First-principles data

[HSE] O vacancy with added 2 H near the interface of amorphous Al2O3 on β-Ga2O3(-201), 1.1 Å into the β-Ga2O3 from interface 1 (remark: one site in one model; shallow levels aren't counted; the passivant doesn't stay bonded at the defect; includes a wider rearrangement of the stack): stable charge with the Fermi level at the VBM of β-Ga2O3 = 4 e, stable charge with the Fermi level at the CBM of β-Ga2O3 = 2 e